* single V adatom on the Ni(111) surface: RPBE (remark: functionals disagree on its spin) minimum adatom–Ni distance in the ground-state adsorption geometry 2.25 Å, Δz from the clean surface's topmost atom, at the most stable binding site 1.67 Å, Bader charge at the preferred adsorption site 0.77 e, absolute Hirshfeld spin moment of the adatom at its most stable site 2.12 μB, energy in the hcp hollow less that in the fcc hollow -0.031 eV